θ-CuGa2, (001) biaxial strain, ε = +4.5%
functional: r2SCAN
average DOS within approximately ±0.2 eV of the Fermi level: 0.303 states/eV per atom
avg. in-plane stress (+ = tension): 5.073 GPa